First-principles data

r²SCAN gives a neutral O vacancy (5-fold site) in Li2BaMnV2O8 (P-3) (42-atom cell) (remark: doubtful: the run may have ended in a false, metastable or unconverged electronic or spin state) a net μ_spin per cell of 17 μ_B and a largest atomic spin magnetic moment of 4.212 μ_B.
LDA+SOC gives Ru substituting for Rh (4-fold site) in Sr2Rh3AgSb4 (P-4m2) (16.7% Ru) (remark: doubtful) a net μ_spin per cell of 0.006 μ_B.
r²SCAN gives a neutral interstitial lithium atom in trigonal CsKSeF6 (P312, trigonal) (simulation box of 27 atoms) a net μ_spin per cell of 1 μ_B and a largest atomic spin magnetic moment of 0.185 μ_B.
LDA predicts that Ga substituting for Sn in Ca2SnO4 (Imma) (1 in 4) (remark: doubtful: the moment doesn't fit the electron count, so bands are partly filled on this k-mesh) has a net μ_spin per cell of 0.564 μ_B and a largest atomic spin magnetic moment of 0.076 μ_B.
r²SCAN gives a neutral Ca vacancy in CaIn2O4 (Cmcm) (28-atom cell) a net μ_spin per cell of 2 μ_B and a largest atomic spin magnetic moment of 0.587 μ_B.
PBEsol gives a neutral selenium-site vacancy in a sheet of Hf3S2SeTe3 (simulation box of 36 atoms) (remark: doubtful) a net μ_spin per cell of 0.488 μ_B and a largest atomic spin magnetic moment of 0.027 μ_B.
BLYP gives W substituting for Ag in AgAlTe2 (I-42d) (1 in 8) (remark: doubtful: a missing or small moment may come from starting with too little spin, or none) a net μ_spin per cell of 1 μ_B and a largest atomic spin magnetic moment of 0.584 μ_B.
LDA+SOC gives Ga substituting for Mg in MgO (Fm-3m) (6.25% Ga) (remark: doubtful: the moment doesn't fit the electron count, so bands are partly filled on this k-mesh) a net μ_spin per cell of 0.584 μ_B, a largest atomic spin magnetic moment of 0.219 μ_B and a magnitude of the largest atomic orbital magnetic moment of 0.000 μ_B.
SOGGA predicts that palladium on the lead site in clausthalite (PbSe) (1 in every 16 substituted) (remark: doubtful: the moment doesn't fit the electron count, so bands are partly filled on this k-mesh) has a net μ_spin per cell of 0.515 μ_B and a largest atomic spin magnetic moment of 0.190 μ_B.
r²SCAN gives lithium on the magnesium site in cubic Ba2MgIrO6 (Fm-3m, cubic) (1 in every 4 substituted) (remark: not the ground state; doubtful: the cells may be in different spin or electronic states, so their differences needn't come from the stated change) a net μ_spin per cell of 8.266 μ_B.
AM05 gives gallium on the zinc site in a sheet of SnZnSSe (1 in every 9 substituted) a net μ_spin per cell of 1 μ_B and a largest atomic spin magnetic moment of 0.171 μ_B.
PBEsol predicts that a neutral fluorine-site vacancy in triclinic AgNiSO4F (P-1, triclinic) (simulation box of 32 atoms) (remark: doubtful: two programs disagree under PBEsol) has a net μ_spin per cell of 0.203 μ_B.